Simulation summary

formula  case  theory  remark  minimum O–Si bond distance to the substrate [Å]  longest adsorbate–surface O–Si bond [Å]  vertical position with respect to the top non-H surface atom prior to adsorption [Å]
clean Si0.5Ge0.5(100)-p(2×2) with buckled dimers  O atom (bonded to 2 Si of the surface) of reacted N2O (split into N2 (with no bond to the surface) and O (on Si)), adsorbate coverage of 0.82 per nm²  r2SCAN+rVV10  one random arrangement of the alloy; other products may be lower  1.62  1.68  -0.5